Sn3Si (R3m), (11-20) face, 9.0 Å layer with hydrogen surface passivation by DFT (PBE) => VBM depth below vacuum 4.61 eV
PtNiSi2 (Pmc21), (010) face, 11.5 Å thick by DFT (LDA) => D(E) averaged from about 0.2 eV below to about 0.2 eV above E_F 0.486 states/eV per atom
Ga2AlAs2Sb (Pmn21), (100) face, 4.1 Å thick by HSE06@PBE => electron affinity (EA) 3.37 eV
RuAsP (Pmn21), (100) face, 7.3 Å thick by MACE-MPA-0 (machine-learned potential) => specific surface energy 1.41 J/m2
Sn4S7Se (R3m), neutral Se-on-Sn antisite (next to 6 S), pure-element reservoirs, 24-atom supercell by PBE+D3 (remark: doubtful: it includes the strain energy of another functional's geometry) => E_form 2.22 eV
Ta5Nb3C2N2 (Pm) by DFT (PBEsol) => D(E) averaged from about 0.4 eV below to about 0.4 eV above E_F 0.375 states/eV per atom, energy of mixing ΔE_mix (reference states: Nb4CN and Ta4CN, both in space group P21/m) -6.121 meV/atom
TiPdSi (F-43m), (110) face, 8.2 Å thick by WC => electron affinity (EA) 3.74 eV
L10 CoPt (P4/mmm), (110) surface, 5.6 Å film by DFT (PBEsol) => electron work function 5.25 eV
CoCuSi2, (010) film, about 11 Å thick (on the ordered crystal's own axes), with Li for the outermost Cu by DFT (PBEsol) => D(E) averaged from about 0.2 eV below to about 0.2 eV above E_F 0.408 states/eV per atom
CoCu2 (I4/mmm), (001) surface, 22.0 Å film by DFT (r2SCAN) => electron work function 4.54 eV
ZnTiO2Cl2, Br replacing Cl (next to 2 Ti) in a sheet, substituted fraction x = 1/8 by DFT (PBEsol) (remark: doubtful) => VBM depth below vacuum 7.43 eV
Mo3ReS8 (Pmm2), neutral vacant S site (site 1 of 4), pure-element reservoirs, 24-atom supercell by PBE+D3(BJ) => E_form 3.23 eV